Compound & Space group & System & Theory & Remark & Result \\
\hline
Ti$_6$C$_2$O & P4$_2$/mnm & C-site B ($\mathrm{B_{C}}$), x_B = 12.5% & AM05 & - & DOS near E$_F$ (about ±0.4 eV) 0.606 states/eV per atom \\
4H(b)-TaSe$_2$ & - & Ta-site Ti ($\mathrm{Ti_{Ta}}$) (site 2 of 2), 1/12 substitution & r2SCAN+D3(BJ) & - & DOS near E$_F$ (about ±0.4 eV) 0.422 states/eV per atom; degree of spin polarisation around E$_F$ -2.30 %; maximum atom-resolved spin moment 0.629 μB \\
VPd12 & Im-3 & Pt substituting for Pd, 8.33% Pt & DFT (r2SCAN) & - & DOS near E$_F$ (about ±0.4 eV) 1.171 states/eV per atom \\
Zr$_5$BSn$_3$ & P6$_3$/mcm & Sn-site Bi ($\mathrm{Bi_{Sn}}$), 1/12 substitution & OFR2 & - & DOS near E$_F$ (about ±0.4 eV) 0.596 states/eV per atom \\
SrPtSb & P$\bar{6}$m2 & neutral H in an interstitial position ($\mathrm{H_{i}}$), cell size N$_{atoms}$ = 24 & DFT (r2SCAN) & - & DOS near E$_F$ (about ±0.4 eV) 0.451 states/eV per atom \\
SrY$_4$Se$_5$ & R$\bar{3}$m & Y-site Lu ($\mathrm{Lu_{Y}}$) (site 2 of 2), x_Lu = 6.25% & DFT (PBEsol) & - & DOS near E$_F$ (about ±0.4 eV) 0.407 states/eV per atom \\
LaNb$_{26}$C$_{27}$ & Fm$\bar{3}$m & - & r2SCAN+D3(BJ)-ATM+SOC & - & DOS near E$_F$ (about ±0.4 eV) 0.356 states/eV per atom \\
Ti$_2$Co$_6$B & Fm$\bar{3}$m & - & DFT (PBEsol) & - & DOS near E$_F$ (about ±0.4 eV) 0.781 states/eV per atom; maximum atom-resolved spin moment 0.000 μB \\
TaRu$_3$Si$_2$ & P4/mmm & - & r2SCAN+SOC & - & DOS near E$_F$ (about ±0.4 eV) 0.476 states/eV per atom \\
Mg3ScZn8 & P3m1 & neutral Mg vacancy (next to 4 Mg and 12 Zn), 36-atom cell & hybrid DFT (HSE06) & - & DOS near E$_F$ (about ±0.4 eV) 0.303 states/eV per atom \\
Cu$_7$GaAl$_4$ & P$\bar{1}$ & - & DFT (PBEsol) & - & DOS near E$_F$ (about ±0.4 eV) 0.229 states/eV per atom \\
Sr$_2$Ru$_3$O$_8$ & C2/m & neutral Ru-site vacancy ($\mathrm{V_{Ru}}$) (site 1 of 2), cell size N$_{atoms}$ = 26 & DFT (r2SCAN) & - & DOS near E$_F$ (about ±0.4 eV) 0.343 states/eV per atom; degree of spin polarisation around E$_F$ 31.32 %; net spin magnetization integrated over the cell 8.001 μB; maximum atom-resolved spin moment 1.744 μB \\
Sn$_4$Ge$_3$Si$_3$ & Imm2 & Sn-site As ($\mathrm{As_{Sn}}$) (site 2 of 4), x_As = 25% & DFT (PBEsol) & - & DOS near E$_F$ (about ±0.4 eV) 0.247 states/eV per atom \\
Ti$_2$CN & P3m1 & Ti-site vanadium (site 6 of 6), 1/24 substitution & hybrid DFT (HSE06) & - & DOS near E$_F$ (about ±0.4 eV) 0.204 states/eV per atom; degree of spin polarisation around E$_F$ 0.45 %; maximum atom-resolved spin moment 1.899 μB \\
BaPt4Ge12 & Im-3 & - & r2SCAN+D3(BJ)+SOC & - & DOS near E$_F$ (about ±0.4 eV) 0.468 states/eV per atom \\
VWIr$_2$ & P4/mmm & - & rMS-RPBEl & - & DOS near E$_F$ (about ±0.4 eV) 0.768 states/eV per atom \\
Ta$_2$WTe$_3$S$_3$ & Cm & - & r2SCAN+D3(BJ) & - & DOS near E$_F$ (about ±0.4 eV) 0.257 states/eV per atom \\
WRh$_3$ & P6$_3$/mmc & Rh-site Sr ($\mathrm{Sr_{Rh}}$), x_Sr = 8.33% & r2SCAN-L & - & DOS near E$_F$ (about ±0.4 eV) 0.791 states/eV per atom \\
Ba2MgPd4In3 & C222 & - & HSE03 & - & DOS near E$_F$ (about ±0.4 eV) 0.466 states/eV per atom \\
Au$_3$Ag$_7$Zn & P3 & - & r2SCAN+SOC & doubtful & DOS near E$_F$ (about ±0.4 eV) 0.240 states/eV per atom \\
Nb$_5$Cr & Cmmm & Nb-site Zr ($\mathrm{Zr_{Nb}}$) (site 2 of 3), x_Zr = 2.22% & DFT (PBEsol) & doubtful & DOS near E$_F$ (about ±0.4 eV) 1.241 states/eV per atom \\
Ca$_3$Cu$_4$Si$_2$ & C2/m & neutral Si interstitial ($\mathrm{Si_{i}}$), cell size N$_{atoms}$ = 27 & DFT-LDA & - & DOS near E$_F$ (about ±0.4 eV) 0.398 states/eV per atom \\
La$_4$ZrSc$_3$Bi$_2$Sb$_2$ & C2 & - & DFT (r2SCAN) & - & DOS near E$_F$ (about ±0.4 eV) 1.254 states/eV per atom \\
Al$_3$C & R$\bar{3}$m & - & DFT (PBEsol) & - & DOS near E$_F$ (about ±0.4 eV) 0.245 states/eV per atom \\